a-SiO$_2$ (4.1 OH/nm²), reaction O-H* + Ru(dmpd)2 → O-Ru(dmpd)* + Hdmpd (Ru(dmpd)2 = bis(2,4-dimethylpentadienyl)ruthenium) at a full inhibitor layer of bis(dimethylamino)dimethylsilane (bound by SiMe2(NMe2)2 + H* → SiC4H12N* + C2H7N; 2.1 per nm²), at a gas pressure of 10 Pa, in a 1.45 nm² simulation cell
functional: transition-state theory on optB88-vdW//r²SCAN+rVV10
remark: not checked against measurements; from a constrained structure, not a true saddle; one patch of a glass that a learned potential made; the separated products may be too high; the slab has a lower form; with estimated vibrations
common logarithm of the net per-site reaction rate in s⁻¹ at 150 °C, competition from other reactions ignored: -10.7
common logarithm of the net per-site reaction rate in s⁻¹ at 250 °C, competition from other reactions ignored: -8.4
common logarithm of the net per-site reaction rate in s⁻¹ at 350 °C, competition from other reactions ignored: -7.2